With DFT-LDA, we obtain for cubic perovskite BaMoO3 (Pm-3m) a DOS near E_F (about ±0.4 eV) of 0.367 states/eV per atom.
With r²SCAN, we obtain for W2VMo3Cr2 (I4mm) a DOS near E_F (about ±0.4 eV) of 0.526 states/eV per atom, a maximum zone-centre vibrational frequency of the computational cell of 314.0 cm⁻¹ and an alloy formation enthalpy from the P4mm parent compounds WMo2Cr and WV2Cr of -34.32 meV atom⁻¹.
Calculations on Sc5Nb2O12 (C2/m) (-0.5% biaxial strain in the (100) plane) with GGA-PBEsol yield a DOS near E_F (about ±0.4 eV) of 0.059 states/eV per atom, a strain-induced change in total energy of 0.472 meV atom⁻¹ and a mean in-plane stress (negative in compression) of -1.355 GPa.
With GGA-PBEsol, we obtain for LuNbSe4 (C2/c) a DOS near E_F (about ±0.4 eV) of 0.190 states/eV per atom.
Calculations on Fe3Pt6MnNi2 (C2/m) with optB86b-vdW (remark: not the ground state) yield a DOS near E_F (about ±0.4 eV) of 1.012 states/eV per atom, a DOS spin polarization near E_F of -26.76 % and a max. atomic spin moment m_s of 3.397 μ_B.
Calculations on La6MnZnN2 (I4/mmm) with DFT-LDA yield a DOS near E_F (about ±0.4 eV) of 0.973 states/eV per atom, a DOS spin polarization near E_F of -13.05 % and a max. atomic spin moment m_s of 3.039 μ_B.
Calculations on Co4Ni2AlIn5 (I4/mmm) with PBEsol+SOC yield a DOS near E_F (about ±0.4 eV) of 0.686 states/eV per atom.
With r2SCAN+D3(BJ), we obtain for TiSn3Se8 (P2/m) (+3.6% uniaxial strain along [100]) a DOS near E_F (about ±0.4 eV) of 0.228 states/eV per atom, a strain-induced change in total energy of 9.165 meV atom⁻¹ and a uniaxial stress (tension positive) of 3.161 GPa.